{"formula": "C4Cl3CoO4Si", "sg": "R3", "case": "under an applied pressure of 1.5 GPa", "xc": "rVV10", "computed lowest direct bandgap [eV]": 3.473}
{"formula": "Pb5S2SeTe2", "sg": "I4mm", "case": "+2% biaxial strain in the (110) plane", "xc": "r²SCAN", "out-of-plane strain ε⊥ for the (110) orientation [%]": -0.536}
{"formula": "FeCoNi", "sg": "Pnma", "xc": "r²SCAN", "volume per atom [Å³ per atom]": 11.0}
{"formula": "TlMnF3", "sg": "Pm-3m", "case": "-1% uniaxial strain along [001]", "xc": "AM05", "computed E_gap [eV]": 1.80}
{"formula": "CdMoF6", "sg": "R-3", "case": "+1.6% biaxial strain in the (0001) plane", "xc": "PBEsol+DMFT", "computed E_gap [eV]": 0.90}
{"formula": "BaPd", "sg": "Pnma", "xc": "AM05", "remark": "doubtful: it includes the strain energy of another functional's geometry", "ΔEf [eV per atom]": -0.45}
{"formula": "Cr2MoVN4", "sg": "P-6m2", "case": "-1.5% biaxial strain parallel to (0001)", "xc": "r2SCAN+rVV10", "average DOS within approximately ±0.2 eV of the Fermi level [states/eV per atom]": 0.446, "strain energy [meV atom⁻¹]": 9.014, "mean in-plane stress σ∥ (positive = tensile) [GPa]": -11.64}
{"formula": "KHf2Cl6", "sg": "P-31m", "xc": "PBEsol", "computed E_gap [eV]": 0.00}
{"formula": "Ge3STe2", "sg": "Cm", "xc": "r2SCAN+rVV10", "volume per atom [Å³ per atom]": 25.1}
{"formula": "NaPbHfNbO6", "sg": "F-43m", "xc": "PBEsol", "remark": "doubtful", "direction-averaged hole mass mh (harmonic mean) [m_e]": 1.678}
{"formula": "MgHg2Zn3Te6", "sg": "Pmm2", "case": "under an applied pressure of 3 GPa", "xc": "PBEsol+D3", "direction-averaged hole mass mh (harmonic mean) [m_e]": 0.195}
{"formula": "FeNi3", "sg": "I4/mmm", "xc": "r2SCAN+rVV10", "ΔEf [eV per atom]": -0.10}
{"formula": "Mg2Hg2SSe3", "sg": "P3m1", "xc": "PET-MAD-S 1.6 (machine-learned potential)", "ΔEf [eV per atom]": -0.86}
{"formula": "PbGe2SSe2", "sg": "Imm2", "xc": "AK13", "lowest photon energy hν with α ≥ 10 μm⁻¹ [eV]": 1.678, "reflectivity at 589 nm [%]": 44.06, "real part of the complex refractive index at 589 nm": 4.436, "589 nm extinction coefficient": 1.474, "real part of the complex refractive index at 193 nm": 0.988, "193 nm extinction coefficient": 1.908}
{"formula": "C15H10Se2", "sg": "P-1", "xc": "DD-r2SCANH", "computed E_gap [eV]": 2.59}
{"formula": "Ca5Ir3S12", "sg": "P-62m", "case": "uniaxially strained by +0.8% along [1-100]", "xc": "HSE06", "computed E_gap [eV]": 0.00}
{"formula": "InAlPSb", "sg": "P3m1", "xc": "PBEsol", "incompressibility [GPa]": 56}
{"formula": "C6H10Cl4N4Pt", "sg": "P-1", "xc": "HISS", "computed lowest direct bandgap [eV]": 4.859}
{"formula": "Sc3Au2Al4", "sg": "C2/m", "case": "lattice parameters set to Sc3Au2Ga4 values", "xc": "r2SCAN+SOC", "average DOS within approximately ±0.2 eV of the Fermi level [states/eV per atom]": 0.464}
{"formula": "Rb2Ag2ZrSe4", "sg": "C222", "xc": "PET-MAD-S 1.6 (machine-learned potential)", "volume per atom [Å³ per atom]": 30.3}
{"formula": "VMo3", "sg": "Fm-3m", "xc": "LDA", "reflectivity at 589 nm [%]": 61.81, "real part of the complex refractive index at 589 nm": 4.026, "589 nm extinction coefficient": 4.112, "real part of the complex refractive index at 193 nm": 0.666, "193 nm extinction coefficient": 2.922}
{"formula": "C2H18CdN2O12S2", "sg": "P-1", "case": "at 1 GPa", "xc": "LDA", "direction-averaged hole mass mh (harmonic mean) [m_e]": 3.748}
{"formula": "Zr2S3Se", "sg": "Fmm2", "xc": "GFN1-xTB (tight binding)", "minimum optical phonon frequency ω_min at the Γ point (imaginary modes negative) [1/cm]": -26.85}
{"formula": "Sc5SnS4", "sg": "I4/m", "xc": "WC", "remark": "doubtful: it includes the strain energy of another functional's geometry", "ΔEf [eV per atom]": -1.76}
{"formula": "ZrPdAl", "sg": "Imma", "xc": "EAM (force field)", "GH [GPa]": 36.89, "E_VRH [GPa]": 101.8, "ν (Hill average)": 0.379, "polycrystalline longitudinal sound velocity [km/s]": 5.255, "transverse acoustic velocity vT in polycrystalline form [km/s]": 2.318, "elastic Debye temperature θD [K]": 296.6}
{"formula": "K2TaSBr5", "sg": "I4mm", "xc": "GW (G₀W₀@r2SCAN)", "computed E_gap [eV]": 3.81}
{"formula": "PdSnF6", "sg": "R-3m", "xc": "r²SCAN", "remark": "without LO-TO splitting", "highest-frequency Γ mode without LO–TO splitting [1/cm]": 568}
{"formula": "UNi2P2O10", "sg": "P-1", "xc": "PET-OMat-S (machine-learned potential)", "volume per atom [Å³ per atom]": 12.8}
{"formula": "NiAgCu6", "sg": "P2/m", "xc": "EAM (force field)", "remark": "without LO-TO splitting", "highest-frequency Γ mode without LO–TO splitting [1/cm]": 269}
{"formula": "Hf4TaN4", "sg": "I4/m", "xc": "HSE06", "computed E_gap [eV]": 0.00}
{"formula": "Cd3S2Te", "sg": "Cm", "case": "ordered variant in Cm", "xc": "r²SCAN", "computed E_gap [eV]": 0.96}
{"formula": "MoSe3", "sg": "Imma", "xc": "PBEsol+DMFT", "largest long-lived d-shell local moment in the paramagnetic state [Bohr magnetons]": 0.365, "max. instantaneous d moment [Bohr magnetons]": 1.824, "quasiparticle mass enhancement 1/Z": 1.237}